DFT results

formula, space group, system, method, remark, result
Pd₂Co₃, R3̄m, +1.6% isotropic strain within the (001) plane, PBEsol, doubtful, strain-induced change in total energy 8.202 meV per atom
RbKSn₂O₃, R3̄m, +1% isotropic strain within the (0001) plane, PBEsol, -, strain-induced change in total energy 1.168 meV per atom; average in-plane stress (σxx + σyy)/2 (tensile > 0) 1.020 GPa
ordered Si₀.₅Ge₀.₂₅Sn₀.₂₅, P3m1, +2% isotropic strain within the (0001) plane, PW91, -, strain-induced change in total energy 8.868 meV per atom; average in-plane stress (σxx + σyy)/2 (tensile > 0) 2.759 GPa
CuAu-ordered GaAlN2, P-4m2, "-3% uniaxial strain along [001], other dimensions held", revPBE+D3(BJ), -, strain-induced change in total energy 8.405 meV per atom; applied uniaxial stress (σ > 0 for tension) -8.345 GPa
ordered SnSe₀.₄Te₀.₆, R3̄m, +2.4% [0001] uniaxial strain, LDA, -, strain-induced change in total energy 1.925 meV per atom; applied uniaxial stress (σ > 0 for tension) 0.934 GPa
hcp rhodium, P6₃/mmc, +1.6% [112̄0] uniaxial strain, PET-OMat-S (machine-learned potential), -, strain-induced change in total energy 3.418 meV per atom; applied uniaxial stress (σ > 0 for tension) 4.690 GPa
Fe₇Co₃Pd₃Ni, P4mm, +1.2% isotropic strain within the (001) plane, MACE-MPA-0 (machine-learned potential), -, strain-induced change in total energy 1.024 meV per atom; average in-plane stress (σxx + σyy)/2 (tensile > 0) 1.083 GPa
HfSnSi2O8, I-4m2, "-1.5% biaxial strain in the (001) plane, other dimensions held", PBEsol, doubtful, strain-induced change in total energy 7.865 meV per atom